First-principles data

- a-InGaZnO$_{4}$ cooled at a rate of 3 × 10¹² K/s, O atom (neighbours Ga at 1.87 Å (which has 4 O), Zn at 2.09 Å (4 O), In at 2.15 Å (5 O), In at 2.27 Å (6 O); 2.25 Å from the defect) at an O vacancy (charge +2; the missing O was bonded to 2 In, 1 Ga and 1 Zn; nearest metals In at 2.0 Å, Zn at 2.1 Å, Ga at 2.3 Å, In at 2.8 Å and In at 2.8 Å): DFT-r2SCAN (remark: such values missed their lab check; a learned potential made the glass; includes a lasting rearrangement of the glass) oxygen-17 quadrupolar coupling C_Q 3.11 MHz, electric-field-gradient (EFG) asymmetry η 0.65
- non-crystalline In–Ga–Zn oxide with [In]:[Ga]:[Zn] = 1:2:1, O atom (bonded to 1 In, 2 Ga and 1 Zn; 3.71 Å from the defect) at an O vacancy holding one H (charge -1; as H on metal; the missing O was bonded to 1 In, 2 Ga and 1 Zn; nearest metals Ga at 1.8 Å, In at 2.0 Å, In at 2.2 Å, Zn at 2.5 Å and In at 3.2 Å): LAK on r2SCAN geometries (remark: such values missed their lab check; a learned potential made the glass; the structure isn't a minimum in HSE06; metals trap two of the electrons, and in HSE06 such forms are almost never as stable as charge +1) oxygen-17 quadrupolar coupling C_Q 4.04 MHz
- amorphous indium gallium oxide with an atomic In:Ga ratio of 1:1, O atom (bonded to 3 In and 1 Ga; 2.93 Å from the defect) at interstitial H (charge +1; as a hydroxyl; nearest metals Ga at 2.5 Å, Ga at 2.6 Å, In at 2.7 Å, In at 3.0 Å and In at 3.0 Å): DFT-r2SCAN (remark: such values missed their lab check; a learned potential made the glass) oxygen-17 quadrupolar coupling C_Q 3.09 MHz, electric-field-gradient (EFG) asymmetry η 0.84
- amorphous gallium zinc oxide with an atomic Ga:Zn ratio of 2:1, O atom (bonded to 2 Ga and 1 Zn; 2.88 Å from the defect) at an O vacancy holding one H (charge +1; as H on metal; the missing O was bonded to 2 Ga and 2 Zn; nearest metals Ga at 1.8 Å, Zn at 2.1 Å, Ga at 2.4 Å, Zn at 2.6 Å and Ga at 3.4 Å): DFT-r2SCAN (remark: such values missed their lab check; a learned potential made the glass) oxygen-17 quadrupolar coupling C_Q 5.85 MHz, electric-field-gradient (EFG) asymmetry η 0.35
- amorphous In-Ga-Zn oxide (In:Ga:Zn = 2:1:2), O atom (bonded to 2 In and 2 Zn at 1.94 to 2.23 Å), defect-free, quenched sample 4: HSE06 on r2SCAN geometries (remark: such values missed their lab check; a learned potential made the glass) oxygen-17 quadrupolar coupling C_Q 1.71 MHz
- non-crystalline In–Ga–Zn oxide with [In]:[Ga]:[Zn] = 4:1:1, O atom (bonded to 2 In and 2 Ga; 2.94 Å from the defect) at an O vacancy holding one H (charge +1; as H on metal; the missing O was bonded to 3 In and 1 Ga; nearest metals In at 2.2 Å, In at 2.3 Å, Zn at 2.8 Å, In at 2.8 Å and Ga at 3.3 Å): DFT-r2SCAN (remark: such values missed their lab check; a learned potential made the glass) oxygen-17 quadrupolar coupling C_Q 3.88 MHz, electric-field-gradient (EFG) asymmetry η 0.28
- amorphous In-Ga-Zn oxide (In:Ga:Zn = 3:1:1), O atom (bonded to 2 In and 1 Ga; to 3 In and 1 Ga without the defect; 2.72 Å from the defect) at interstitial H (charge -1; as H on metal; nearest metals In at 1.7 Å, In at 2.1 Å, In at 3.1 Å, In at 3.5 Å and Ga at 4.0 Å): DFT-r2SCAN (remark: such values missed their lab check; a learned potential made the glass; usually not the lowest form at this charge; includes a lasting rearrangement of the glass) oxygen-17 quadrupolar coupling C_Q 3.17 MHz, electric-field-gradient (EFG) asymmetry η 0.74
- non-crystalline In–Ga–Zn oxide with [In]:[Ga]:[Zn] = 1:1:2, O atom (bonded to 1 In, 1 Ga and 1 Zn; to 1 In, 1 Ga and 2 Zn without the defect; 2.39 Å from the defect) at an O vacancy (charge 0; the missing O was bonded to 1 In, 1 Ga and 2 Zn; nearest metals Zn at 1.6 Å, In at 1.9 Å, Zn at 2.3 Å, Ga at 2.5 Å and Zn at 3.2 Å): HSE06 on r2SCAN geometries (remark: such values missed their lab check; a learned potential made the glass; it may ionize in a larger cell; includes a lasting rearrangement of the glass) oxygen-17 quadrupolar coupling C_Q 3.64 MHz
- non-crystalline In–Ga–Zn oxide with [In]:[Ga]:[Zn] = 3:2:1, O atom (bonded to 1 In, 1 Ga and 1 Zn; 2.73 Å from the defect) at an O vacancy holding two H (charge 0; as two H on metals; the missing O was bonded to 2 In and 1 Zn; nearest metals In at 2.0 Å, Zn at 2.3 Å, In at 2.4 Å, Ga at 2.8 Å and Ga at 3.4 Å): DFT-r2SCAN (remark: such values missed their lab check; a learned potential made the glass) oxygen-17 quadrupolar coupling C_Q -3.72 MHz, electric-field-gradient (EFG) asymmetry η 0.70
- non-crystalline In–Ga–Zn oxide with [In]:[Ga]:[Zn] = 1:3:6, O atom (bonded to 1 Ga and 2 Zn at 1.79 to 2.00 Å), defect-free, quenched sample 2: r2SCAN with semicore states (remark: such values missed their lab check; a learned potential made the glass) oxygen-17 quadrupolar coupling C_Q 4.95 MHz
- amorphous In-Ga-Zn oxide (In:Ga:Zn = 2:1:1), O atom (bonded to 1 In, 1 Ga and 1 Zn; 3.25 Å from the defect) at an O vacancy (charge +2; the missing O was bonded to 1 In, 1 Ga and 1 Zn; nearest metals Ga at 2.1 Å, Zn at 2.1 Å, In at 2.3 Å, In at 3.7 Å and In at 3.8 Å): HSE06 on r2SCAN geometries (remark: such values missed their lab check; a learned potential made the glass) oxygen-17 quadrupolar coupling C_Q 5.85 MHz
- amorphous gallium zinc oxide with an atomic Ga:Zn ratio of 1:2, O atom (bonded to 4 Zn; 3.73 Å from the defect) at an O vacancy holding one H (charge -1; as H on metal; the missing O was bonded to 2 Ga and 1 Zn; nearest metals Zn at 1.6 Å, Ga at 1.8 Å, Zn at 3.0 Å, Ga at 3.2 Å and Zn at 3.3 Å): LAK on r2SCAN geometries (remark: such values missed their lab check; a learned potential made the glass; metals trap two of the electrons, and in HSE06 such forms are almost never as stable as charge +1) oxygen-17 quadrupolar coupling C_Q -1.71 MHz
- non-crystalline In–Ga–Zn oxide with [In]:[Ga]:[Zn] = 10:1:1, O atom (bonded to 3 In at 2.09 to 2.21 Å), defect-free, quenched sample 3: DFT-r2SCAN (remark: such values missed their lab check; a learned potential made the glass) oxygen-17 quadrupolar coupling C_Q -4.20 MHz, electric-field-gradient (EFG) asymmetry η 0.86
- non-crystalline In–Ga–Zn oxide with [In]:[Ga]:[Zn] = 2:2:1, O atom (bonded to 2 Ga and 2 Zn at 1.89 to 2.17 Å), defect-free, quenched sample 6: LAK on r2SCAN geometries (remark: such values missed their lab check; a learned potential made the glass) oxygen-17 quadrupolar coupling C_Q 3.97 MHz
- non-crystalline In–Ga–Zn oxide with [In]:[Ga]:[Zn] = 1:3:2, O atom (bonded to 1 Ga and 2 Zn; to 1 In, 1 Ga and 2 Zn without the defect; 1.90 Å from the defect) at an O vacancy holding one H (charge -1; as H on metal; the missing O was bonded to 2 Ga and 1 Zn; nearest metals Zn at 1.2 Å, Ga at 1.8 Å, Ga at 2.2 Å, Zn at 3.1 Å and Zn at 3.6 Å): LAK on r2SCAN geometries (remark: such values missed their lab check; a learned potential made the glass; metals trap two of the electrons, and in HSE06 such forms are almost never as stable as charge +1; includes a lasting rearrangement of the glass) oxygen-17 quadrupolar coupling C_Q 4.25 MHz
- amorphous indium gallium oxide with an atomic In:Ga ratio of 2:1, O atom (bonded to 1 In and 2 Ga; 3.62 Å from the defect) at interstitial H (charge -1; as a hydroxyl; nearest metals Ga at 2.4 Å, In at 2.4 Å, Ga at 2.4 Å, In at 2.7 Å and Ga at 2.7 Å): LAK on r2SCAN geometries (remark: such values missed their lab check; a learned potential made the glass; the structure isn't a minimum in HSE06; metals trap two of the electrons, and in HSE06 such forms are almost never as stable as charge +1) oxygen-17 quadrupolar coupling C_Q 5.64 MHz
- Ga$_{2}$O$_{3}$ (amorphous), O atom (bonded to 2 Ga at 1.77 to 1.78 Å), defect-free, quenched sample 4: r2SCAN with semicore states (remark: such values missed their lab check; a learned potential made the glass) oxygen-17 quadrupolar coupling C_Q -5.45 MHz
- amorphous indium zinc oxide with an atomic In:Zn ratio of 1:1, O atom (bonded to 1 In and 2 Zn at 1.90 to 2.08 Å), defect-free, quenched sample 4: r2SCAN with semicore states (remark: such values missed their lab check; a learned potential made the glass) oxygen-17 quadrupolar coupling C_Q 4.20 MHz
- amorphous indium zinc oxide with an atomic In:Zn ratio of 1:3, O atom (bonded to 1 In and 4 Zn at 2.00 to 2.47 Å), defect-free, quenched sample 3: HSE06 on r2SCAN geometries (remark: such values missed their lab check; a learned potential made the glass) oxygen-17 quadrupolar coupling C_Q 1.88 MHz
- non-crystalline In–Ga–Zn oxide with [In]:[Ga]:[Zn] = 1:1:4, O atom (bonded to 1 In and 3 Zn; 3.33 Å from the defect) at an O vacancy holding one H (charge +1; as H on metal; the missing O was bonded to 4 Zn; nearest metals Zn at 1.9 Å, Zn at 2.1 Å, Zn at 2.4 Å, Zn at 2.8 Å and Zn at 2.9 Å): HSE06 on r2SCAN geometries (remark: such values missed their lab check; a learned potential made the glass) oxygen-17 quadrupolar coupling C_Q -3.33 MHz
- non-crystalline In–Ga–Zn oxide with [In]:[Ga]:[Zn] = 5:1:3, O atom (bonded to 2 In and 2 Zn; 3.94 Å from the defect) at interstitial H (charge -1; as H on metal; nearest metals In at 1.8 Å, Zn at 1.9 Å, In at 2.3 Å, Ga at 2.5 Å and Zn at 3.4 Å): LAK on r2SCAN geometries (remark: such values missed their lab check; a learned potential made the glass; usually not the lowest form at this charge) oxygen-17 quadrupolar coupling C_Q -1.87 MHz
- amorphous Ga-Zn oxide (Ga:Zn = 1:1), O atom (bonded to 2 Ga and 1 Zn; 2.98 Å from the defect) at interstitial H (charge -1; as a hydroxyl; nearest metals Ga at 2.4 Å, Zn at 2.4 Å, Ga at 2.7 Å, Ga at 2.8 Å and Ga at 2.8 Å): LAK on r2SCAN geometries (remark: such values missed their lab check; a learned potential made the glass; metals trap two of the electrons, and in HSE06 such forms are almost never as stable as charge +1; includes a lasting rearrangement of the glass) oxygen-17 quadrupolar coupling C_Q 5.40 MHz
- non-crystalline In–Ga–Zn oxide with [In]:[Ga]:[Zn] = 4:2:3, O atom (bonded to 2 In and 1 Zn; 3.88 Å from the defect) at interstitial H (charge +1; as a hydroxyl; nearest metals Zn at 2.3 Å, Zn at 2.4 Å, In at 2.7 Å, In at 2.8 Å and Ga at 2.9 Å): HSE06 on r2SCAN geometries (remark: such values missed their lab check; a learned potential made the glass; the structure isn't a minimum in HSE06; includes a lasting rearrangement of the glass) oxygen-17 quadrupolar coupling C_Q 6.14 MHz
- amorphous indium gallium oxide with an atomic In:Ga ratio of 3:1, O atom (bonded to 3 In and 1 Ga; 3.65 Å from the defect) at interstitial H (charge +1; as a hydroxyl; nearest metals Ga at 2.5 Å, In at 2.7 Å, Ga at 2.9 Å, Ga at 3.2 Å and In at 3.2 Å): HSE06 on r2SCAN geometries (remark: such values missed their lab check; a learned potential made the glass) oxygen-17 quadrupolar coupling C_Q -3.69 MHz
- In$_{2}$O$_{3}$ (amorphous), O atom (bonded to 3 In; 2.83 Å from the defect) (the higher in coupling of 2 such) at interstitial H (charge +1; as a hydroxyl; nearest metals In at 2.7 Å, In at 2.8 Å, In at 3.1 Å, In at 3.2 Å and In at 3.2 Å): LAK on r2SCAN geometries (remark: such values missed their lab check; a learned potential made the glass; includes a lasting rearrangement of the glass; the sign means little, as η is near 1) oxygen-17 quadrupolar coupling C_Q -5.14 MHz
- amorphous indium zinc oxide with an atomic In:Zn ratio of 1:5, O atom (bonded to 1 In and 3 Zn; 3.91 Å from the defect) at interstitial H (charge +1; as a hydroxyl; nearest metals Zn at 2.5 Å, Zn at 2.5 Å, Zn at 2.6 Å, Zn at 2.7 Å and Zn at 2.8 Å): LAK on r2SCAN geometries (remark: such values missed their lab check; a learned potential made the glass; includes a lasting rearrangement of the glass) oxygen-17 quadrupolar coupling C_Q 1.86 MHz
- amorphous In-Ga oxide (In:Ga = 1:2), O atom (bonded to 1 In and 2 Ga at 1.92 to 2.09 Å), defect-free, quenched sample 1: DFT-r2SCAN (remark: such values missed their lab check; a learned potential made the glass) oxygen-17 quadrupolar coupling C_Q 3.76 MHz, electric-field-gradient (EFG) asymmetry η 0.59
- non-crystalline In–Ga–Zn oxide with [In]:[Ga]:[Zn] = 3:1:2, O atom (bonded to 2 Ga and 1 Zn; to 1 In and 2 Ga without the defect; 1.88 Å from the defect) at interstitial H (charge -1; as a hydroxyl; nearest metals Zn at 2.2 Å, In at 2.5 Å, In at 2.7 Å, Ga at 3.3 Å and Ga at 3.3 Å): DFT-r2SCAN (remark: such values missed their lab check; a learned potential made the glass; the structure isn't a minimum in HSE06; it may ionize in a larger cell; metals trap two of the electrons, and in HSE06 such forms are almost never as stable as charge +1; includes a lasting rearrangement of the glass) oxygen-17 quadrupolar coupling C_Q 4.19 MHz, electric-field-gradient (EFG) asymmetry η 0.28
- amorphous In-Zn oxide (In:Zn = 2:1), O atom (bonded to 3 In and 2 Zn; 3.05 Å from the defect) at an O vacancy (charge 0; the missing O was bonded to 3 In; nearest metals In at 1.6 Å, In at 2.0 Å, In at 2.3 Å, In at 3.6 Å and In at 3.6 Å): DFT-r2SCAN (remark: such values missed their lab check; a learned potential made the glass; it may ionize in a larger cell) oxygen-17 quadrupolar coupling C_Q -3.10 MHz, electric-field-gradient (EFG) asymmetry η 0.56